DFT results

Crystal	Space group	System	Theory	Remark	Result
amorphous SiO2 with 4.1 OH per nm²	-	reaction Ru(tmm)(CO)3 → Ru(tmm)(CO)2* + CO (Ru(tmm)(CO)3 = tricarbonyl(trimethylenemethane)ruthenium) at a full inhibitor layer of acetic acid (bound by AcOH + OH* → C2H3O2* + H2O; 3.4 per nm²), less one molecule per cell,, 1.45 nm² cell, gas at 10 Pa	transition-state theory on r²SCAN+rVV10	not checked against measurements; one patch of a glass that a learned potential made; the slab has a lower form; with estimated vibrations	common logarithm of the net per-site reaction rate in s⁻¹ at 150 °C, competition from other reactions ignored -17.0; common logarithm of the net per-site reaction rate in s⁻¹ at 250 °C, competition from other reactions ignored -14.1; common logarithm of the net per-site reaction rate in s⁻¹ at 350 °C, competition from other reactions ignored -12.1
elementary step CCHCHCHCCHCH₂CO* + O* → CCHCHCHCCCH₂CO* + OH* on Rh(211)	-	-	optB88-vdW//rev-vdW-DF2	the same calculation in rev-vdW-DF2 missed its lab check	E_a relative to separately adsorbed reactants 1.52 eV
[Ta(CHO₂)(OH)₄(H₂O)]⁰(aq)	-	octahedral, singlet, ligand bound by 1 carboxyl O; ligand, in any protonation state: formate	ωB97M-V/SMD//B3LYP-D4 with 12 explicit outer waters	-	total charge on the outer waters from IAO population analysis 0.17 e
hydroxylated m-HfO₂(-111) slab with 2.3 singly coordinated and 2.3 bridge-bonded OH groups per nm² of surface	-	C atom (bonded to H, 2 C and Ru, and to Hf of the surface) of intact adsorbed RuCp2, coverage 0.76 per nm²	PBEsol ΔSCF on r²SCAN+rVV10 geometries	not checked against measurements	core-level C 1s binding-energy shift (relative to C bonded to H, 2 C and Ru in gaseous RuCp2) -0.44 eV
AlN	-	Mg_Al–V_N pair, charge +2, atom: Al with 4 N at 1.83 to 2.20 Å and 1 Al at 2.63 Å, 2.6 Å from the defect	r²SCAN	-	Al Bader charge q (ground state) 2.37 e; Bader charge difference Δq of Al (defective minus pristine crystal) -0.03 e
p(2×2)-O/Ir(111) (0.25 ML, fcc hollow)	-	C atom (in CO; bonded to O, and to 3 Ir of the surface) of reacted Mo(CO)6 (split into C5MoO5 (on Ir and O) and CO (on Ir)), coverage 0.98 per nm²	PBEsol ΔSCF on r²SCAN+rVV10 geometries	its lab check passed, but had no case like this; other products may be lower	carbon 1s electron binding energy below the Fermi level after calibration against a single experimental peak 285.64 eV
[Cu(C₃H₄N₂)(OH)]⁰(aq)	-	linear, singlet, ligand bound by 1 ring N, protonated at ring N; ligand, in any protonation state: pyrazole	B3LYP-D4/C-PCM with no outer waters	-	harmonic wavenumber of the highest-frequency mode 3800 cm-1
GaP	-	point defect Co_Ga, in its lowest form at each charge	HSE06	not checked against measurements	P_min (q = 0), lowest principal value of the elastic dipole tensor P_ij (P > 0 for expansion) -5.9 eV; intermediate eigenvalue of the elastic dipole tensor in charge state 0 (positive for lattice expansion) 0.4 eV; P_1 in the 0 charge state (elastic dipole principal values ordered P_1 ≥ P_2 ≥ P_3, positive for dilatation of the crystal) 0.4 eV
amorphous InGaZnO_x (In/Ga/Zn molar ratio 2/1/1)	-	O atom (neighbours Ga at 1.86 Å (which has 4 O), Ga at 1.90 Å (4 O), In at 2.26 Å (6 O); 2.5 Å from the defect) at interstitial H (charge -1; as H on metal; nearest metals Ga at 1.7 Å, Ga at 1.7 Å, Ga at 2.8 Å, Ga at 3.1 Å and Zn at 3.3 Å)	LAK ΔSCF on r²SCAN geometries	not checked against measurements; a learned potential made the glass; usually not the lowest form at this charge; without the cell's charged background, about 0.2 eV higher per unit of positive charge	O 1s chemical shift in binding energy, referenced to the average of all O sites in the defect-free film -0.01 eV
SiOC(CH₃)(CHC(CH₃)(O))_ad → acac_ad + Si_ad on molybdenum (110)	-	acac: acetylacetonate	harmonic transition-state theory on RPBE//rev-vdW-DF2	the saddle has no imaginary mode on a rigid slab	log10 k_fwd (s⁻¹) at 200 °C 13.0; log10 k_fwd (s⁻¹) at 300 °C 13.1; log10 k_fwd (s⁻¹) at 400 °C 13.1; log₁₀(k_−1/s⁻¹), reverse step, per site with θ = 1 for each reacting adsorbate, T = 300 °C 2.9
amorphous indium zinc oxide with an atomic In:Zn ratio of 1:2	-	Zn atom (bonded to 3 O at 1.84 to 1.92 Å), defect-free, quenched sample 1	HSE06 on r²SCAN geometries	such values missed their lab check; a learned potential made the glass	C_Q(⁶⁷Zn) 58.7 MHz
Ru	P6₃/mmc	open [1-100] step on the (0001) surface, unreconstructed, one layer high, from the vicinal (1 1 -2 11) surface with terraces 7.4 Å wide, mean of two alternating steps, mean over the Ru atoms with 11 neighbours within 3.15 Å	PBEsol	-	atomic shift from the bulk-truncated position perpendicular to the vicinal plane (positive toward the vacuum) 0.04 angstrom; average bond length change relative to bulk -0.4 %; centre of gravity of the occupied d states referenced to the Fermi energy -3.18 eV
low-density amorphous InGaZnO₄ (5.24 g/cm³)	-	In atom (bonded to 5 O; 3.05 Å from the defect) at an O vacancy (charge +2; the missing O was bonded to 1 In, 1 Ga and 1 Zn; nearest metals In at 2.3 Å, Zn at 2.4 Å, Ga at 2.8 Å, In at 3.1 Å and Ga at 3.4 Å)	r²SCAN	not checked against measurements; a learned potential made the glass; without the cell's charged background, about 0.2 eV higher per unit of positive charge; with the core hole its sign may differ	In 1s binding energy shift without final-state effects, relative to the In average in the defect-free film 0.14 eV; initial-state In 1s core-level binding energy shift relative to the same atom in the defect-free structure 0.18 eV
decomposition of chemisorbed or physisorbed Al(C₂H₅)Cl to surface-bound Al(C₂H₅) and Cl on Al/Rh-terminated RhAl(110)	-	-	rev-vdW-DF2	this method missed its lab check	intrinsic activation energy of the surface step, from the adsorbed reactant 0.09 eV
gas-phase ion-pair formation e⁻ + InCl(NMe2)2 → In(NMe2)2⁺ + Cl⁻ + e⁻	-	-	ωB97M-V//ωB97X-D3(BJ)	not checked against measurements; a ground state's spin is unsure	thermochemical onset at 0 K 6.87 eV
amorphous In-Ga-Zn oxide (In:Ga:Zn = 4:2:3)	-	Zn atom (bonded to 4 O; 2.99 Å from the defect) at interstitial H (charge -1; as H on metal; nearest metals Ga at 1.6 Å, Zn at 2.0 Å, In at 2.7 Å, Zn at 3.0 Å and Zn at 3.3 Å)	HSE06 on r²SCAN geometries	such values missed their lab check; a learned potential made the glass; usually not the lowest form at this charge	C_Q(⁶⁷Zn) -23.7 MHz
the gas-phase reaction Si(OCH3)3(CH2CH2CH3) + SiH(OSiH3)3 → Si(OCH3)2(CH2CH2CH3)(Si(OSiH3)3) + CH3OH	-	second reactant: a molecular model of a hydride; surface modeled: silica	transition-state theory with Eckart tunneling on ωB97M-V//ωB97X-D3(BJ)	not checked against measurements	log10 of the per-collision reaction probability at 100 °C in the high-pressure limit -42.1; log10 of the per-collision reaction probability at 200 °C in the high-pressure limit -34.8; log10 of the per-collision reaction probability at 300 °C in the high-pressure limit -29.9; log10 of the per-collision reaction probability at 400 °C in the high-pressure limit -26.5
4H-SiC	-	F_C–N_C pair, 4H polytype, charge +1, spin 1/2, on the hexagonal site of C and the quasi-cubic site of C, about C1 symmetry, nucleus: Si with 3 C at 1.86 to 1.90 Å, with the most spin	HSE06	this charge is never the stable one; the isotropic part lacks core polarization	isotropic HFCC of ²⁹Si -409 MHz; anisotropic HF interaction constant b for ²⁹Si (defined by A∥ = a + 2b) -53.2 MHz
bare, unpassivated (110) RuAl	-	surface Ru atom (bonded to 6 Al and 4 Ru, and to N of the adsorbate; 0.2 Å above the adsorbate-free surface's top heavy atom) beside intact adsorbed HNMe2, coverage 1.00 per nm²	PBEsol ΔSCF on r²SCAN+rVV10 geometries	its lab check passed, but had no case like this; its calibration, in a metal, may not carry over	ruthenium 3d5/2 electron binding energy below the Fermi level after calibration against a single experimental peak 278.91 eV
ferroelectric LiTaO₃	R3c	point defect Ruᵢ	DD-RSH-CAM	a lower state may be missing; less sure for a partly filled d or f shell; this method missed its lab check	(0/2+) defect level above the top of the valence band 5.59 eV; (0/2+) defect level below the bottom of the conduction band 1.03 eV
Ga₂O₃ with an amorphous structure	-	O atom (bonded to 3 Ga; 3.72 Å from the defect) at an O vacancy holding two H (charge +2; as one H on metal and a hydroxyl; the missing O was bonded to 3 Ga; nearest metals Ga at 1.8 Å, Ga at 1.9 Å, Ga at 2.2 Å, Ga at 2.8 Å and Ga at 2.9 Å)	LAK on r²SCAN geometries	such values missed their lab check; a learned potential made the glass	¹⁷O quadrupole coupling C_Q (eQV_zz/h) 4.44 MHz
the gas-phase dissociative electron attachment e⁻ + CrO2 → CrO + O⁻	-	-	PBE0-D3(BJ)//ωB97X-D3(BJ)	not checked against measurements; the double hybrid and the other functionals disagree	thermochemical onset at 0 K 3.57 eV
aqueous-phase reaction of H₃PO₄ with SiH(SiH₃)(OH)-SiH₃ (Si cluster model) that breaks the Si-Si bond	-	3 further explicit waters, etchant at 1 mol/L, direct path with no adduct	r²SCAN-D4/SMD//B3LYP-D4	this method missed its lab check	Gibbs free energy barrier at 25 °C (largest rise from the reactants or any preceding minimum) 106.4 kJ/mol; log10 k (Eyring, per bond, k in s⁻¹, 25 °C, 1 M etchant) -5.8
aqueous-phase reaction of the F⁻ ion with the hydrogen-terminated Si10 cage that cleaves the SiH₂-Si bond at an edge site representing the (100) surface	-	3 further explicit waters, etchant at 1 mol/L, direct path with no adduct	LC-ωPBE-D3(BJ)/SMD//B3LYP-D4	this method missed its lab check	ΔG_RC relative to isolated reactants (T = 25 °C) 33.1 kJ/mol; ΔG‡ of the first step (concerted Si–F formation and Si–Si cleavage) measured from the separated reactants at 25 °C 116.6 kJ/mol; relative Gibbs energy ΔG of the intermediate (bond cleaved, incoming group bound to the central atom, 25 °C, separated reactants as zero) 100.2 kJ/mol; Gibbs free energy ΔG at 25 °C of the second transition state, in which the Si–O bond forms and hydrogen is transferred, referenced to infinitely separated reactants 116.5 kJ/mol; Gibbs energy ΔG of the post-reactive complex relative to the reactants at infinite separation (25 °C) 4.3 kJ/mol